Simulation summary

CsCuSnS3 (101) surface [P4/mcc, tetragonal]; DFT-r2SCAN (remark: perhaps lowered by a distortion); E_surf: 0.25 J/m^2
Li4Cu2SbP [Pmn21], (101) surface; DFT-r2SCAN; E_surf: 0.43 J/m^2